crystal	space group	theory	remark	result
LaCu9Sn4	I4/mcm, no. 140	r2SCAN meta-GGA	-	average Bader charge of La 1.54 e; average Bader charge of Cu -0.17 e; average Bader charge of Sn 0.00 e
Y5Pd2Al4	Pbam	r2SCAN meta-GGA	-	mean Bader atomic volume of yttrium 16.8 Å³; mean Bader atomic volume of palladium 27.0 Å³; mean Bader atomic volume of aluminum 27.4 Å³
LaAu11Sn	C2/m, no. 12	r2SCAN meta-GGA	-	orbital-resolved DOS at E_F for La 5d (eV⁻¹ per La atom) 0.57; orbital-resolved DOS at E_F for La 4f (eV⁻¹ per La atom) 0.10; orbital-resolved DOS at E_F for Au 5d (eV⁻¹ per Au atom) 0.074; orbital-resolved DOS at E_F for Sn 5s (eV⁻¹ per Sn atom) 0.15; orbital-resolved DOS at E_F for Sn 5p (eV⁻¹ per Sn atom) 0.34
KMgRhF6	Imma, no. 74	r2SCAN meta-GGA	-	calculated E_g (direct) 1.94 eV
SrPd2Al8	C2/m, no. 12	r2SCAN meta-GGA	-	electric field gradient V_zz at Sr 2.56 ×10²¹ V/m²; (V_xx − V_yy)/V_zz at the Sr site 0.09; unsigned quadrupole coupling constant (QCC) of Sr 18.9 MHz; highest-frequency Sr NQR line 3.14 MHz; electric field gradient V_zz at Pd 3.09 ×10²¹ V/m²; (V_xx − V_yy)/V_zz at the Pd site 0.74
Sr2NiIrIn4	Amm2, no. 38	r2SCAN meta-GGA	-	mean Bader atomic volume of strontium 19.7 Å³; mean Bader atomic volume of nickel 19.4 Å³; mean Bader atomic volume of iridium 27.7 Å³; mean Bader atomic volume of indium 26.1 Å³
Y2MgAg3	P-3m1	r2SCAN meta-GGA	-	mean Bader atomic volume of yttrium 16.5 Å³; mean Bader atomic volume of magnesium 7.7 Å³; mean Bader atomic volume of silver 30.7 Å³
Mg5Au2	Ibam, no. 72	r2SCAN meta-GGA	-	orbital-resolved DOS at E_F for Au 5d (eV⁻¹ per Au atom) 0.038
La5AgSn3	P6_3/mcm, no. 193	r2SCAN meta-GGA	-	stiffness matrix element C11 99.9 GPa; stiffness matrix element C12 42.3 GPa; stiffness matrix element C13 32.4 GPa; stiffness matrix element C33 71.0 GPa; stiffness matrix element C44 28.1 GPa
LaSn2Sb2	Cmcm, no. 63	r2SCAN+rVV10	-	real permittivity ε′ at 633 nm -4.9; ε_2 at 633 nm 26
C16H12CdO5	P2/c, no. 13	r2SCAN+rVV10	-	electron effective mass m_e* along the b direction 1.7 m_e; electron effective mass along c 3.8 m_e
La3RhIn5	P-62m	r2SCAN meta-GGA	-	interband contribution to ε_2 at 0.5 eV 31; interband contribution to ε_2 at 0.75 eV 30; interband contribution to ε_2 at 1 eV 26; interband contribution to ε_2 at 1.25 eV 33; interband contribution to ε_2 at 1.5 eV 27; interband contribution to ε_2 at 2 eV 22
Ca2Mn2C2N	C2/m	r2SCAN meta-GGA	-	d_NN(Mn–N) 1.84 angstrom; d_NN(Mn–C) 1.92 angstrom; d_NN(Ca–N) 2.43 angstrom
RuRh4Pt5	P4/mmm	r2SCAN meta-GGA	-	interband contribution to ε_2 at 3 eV 14; interband contribution to ε_2 at 5 eV 4.2
W3IrB3	Cmcm, no. 63	r2SCAN meta-GGA	-	distance between nearest boron atoms 1.84 angstrom; d_NN(Ir–B) 2.18 angstrom; d_NN(W–B) 2.30 angstrom
Ca2ScRh5Ge2	P4/mbm, no. 127	r2SCAN meta-GGA	-	unscreened intraband plasma energy 3.62 eV; unscreened plasma energy (minimum over polarisation directions) 2.87 eV; lowest volume plasmon energy E_p 12.28 eV; localized surface plasmon resonance quality factor −ε_1/ε_2 at 633 nm 0.16; solar absorptivity of the opaque material 44 %; T_vis of a 10 nm film 36 %
Hf3GeAs2	Immm, no. 71	r2SCAN meta-GGA	-	abs. cross section per particle volume (small sphere in water, 400–700 nm) 12 μm²/μm³; abs. cross section per particle volume (small sphere in water, 700–1350 nm) 11 μm²/μm³
IrPdCuSn	F-43m, no. 216	r2SCAN meta-GGA	-	interband contribution to ε_2 at 0.5 eV 40; interband contribution to ε_2 at 0.75 eV 27; interband contribution to ε_2 at 1 eV 15; interband contribution to ε_2 at 1.25 eV 18; interband contribution to ε_2 at 1.5 eV 17; interband contribution to ε_2 at 2 eV 12
V2W4Mo	P1, no. 1	r2SCAN meta-GGA	metallic, and in good metals electrons carry most of the heat	B/G 2.37; P-wave velocity V_P 5.44 km s⁻¹; transverse acoustic velocity 2.83 km s⁻¹; average speed of sound 3.17 km s⁻¹; T_D 381 K; κ_ph,min 1.0 W/mK
CeZnGe	P6_3/mmc, no. 194	r2SCAN meta-GGA	-	electronic density of states at the Fermi level N(E_F) 0.28 per eV per atom
KCd(OCN)3	Pnma, no. 62	r2SCAN meta-GGA	-	number of electrons in occupied 2p states per O atom 4.6; occupied O 2p band centre relative to the VBM -4.02 eV; number of electrons in occupied 2p states per N atom 4.0; occupied N 2p band centre relative to the VBM -2.43 eV
W2Mn3Co	R-3m, no. 166	r2SCAN meta-GGA	-	interband contribution to ε_2 at 3 eV 25; interband contribution to ε_2 at 5 eV 13
Na4Mg3H10	I4/mmm, no. 139	r2SCAN + spin-orbit coupling	-	hole-band spin splitting 0.00 meV; linear spin-splitting coefficient for holes 0.00 eV Å; spin-orbit-induced spin splitting in the conduction band 0.00 meV; k-linear conduction-band spin-splitting coefficient 0.00 eV Å
SnBi3	Pmmn, no. 59	r2SCAN+rVV10	-	calculated band gap 0.0 eV
Ba8Ga2Ge	C2/m, no. 12	r2SCAN meta-GGA	-	bulk modulus K 14 GPa
Cs4Pu3Si4O17	P1, no. 1	r2SCAN+U	-	VBM offset between the two spin channels 0.69 eV; energy separation between the spin-up and spin-down conduction band minima 0.71 eV
Ca2Ag4Zn3Ga	P-4m2, no. 115	r2SCAN meta-GGA	-	number of electrons in occupied 4p states per Ga atom 3.0; Ga 4p-band center vs. E_F (occupied states) -2.63 eV
Ac4CuO7	C2/m, no. 12	r2SCAN meta-GGA	-	d_NN(Cu–O) 1.90 angstrom; d_NN(Ac–O) 2.36 angstrom
C8H7CuIN3	P-1	r2SCAN+rVV10	-	electric field gradient V_zz at Cu -7.78 ×10²¹ V/m²; (V_xx − V_yy)/V_zz at the Cu site 0.32; unsigned quadrupole coupling constant (QCC) of Cu 41.4 MHz; highest-frequency Cu NQR line 21.0 MHz; electric field gradient V_zz at I -11.9 ×10²¹ V/m²; (V_xx − V_yy)/V_zz at the I site 0.25
Sr2MgSb2	Cmc2_1, no. 36	HSE06 hybrid DFT	-	calculated E_g (direct) 1.61 eV; calculated SOC-corrected band gap 1.17 eV; calculated lowest direct bandgap including spin-orbit interaction 1.48 eV
SrCuZnGa2	I-4m2, no. 119	r2SCAN meta-GGA	-	stiffness matrix element C11 123 GPa; stiffness matrix element C12 21.3 GPa; stiffness matrix element C13 49.7 GPa; stiffness matrix element C33 92.9 GPa; stiffness matrix element C44 28.2 GPa; stiffness matrix element C66 24.6 GPa
La5Sc5Si6	Amm2	r2SCAN meta-GGA	-	d_NN(Sc–Si) 2.76 angstrom; d_NN(La–Si) 2.97 angstrom